DFT results

Calculations on tricarbonyl(trimethylenemethane)ruthenium adsorbed on a full inhibitor layer of ethanol (bound by EtOH → C2H5O* + ½ H2; 5.9 per nm²), less one molecule per cell, on clean (110) facet of Mo (1.54 nm² cell) with r2SCAN+rVV10 (remark: it binds more strongly between the inhibitors; the reference layer relaxed to a lower form) yield a shortest O–Mo distance between the molecule and the surface (O in the molecule, Mo in the surface) of 2.45 Å, a vertical distance of the precursor's Ru above the undisturbed layer's highest heavy atom of 1.6 Å and a total Bader charge of the adsorbed molecule of -0.19 e.